First-principles data

We ran PBEsol on HSE06 geometries on the iron-germanium pair (Fe_i–Ge_Si) in diamond cubic Si (charge +1, spin 3/2, about Cs symmetry, nucleus: Si with 4 Si at 2.35 to 2.39 Å and 1 Fe at 2.78 Å, 2.78 Å from the atom with the most spin, mean of 2 alike) and found that its local spin population from Voronoi analysis is -0.004 electrons.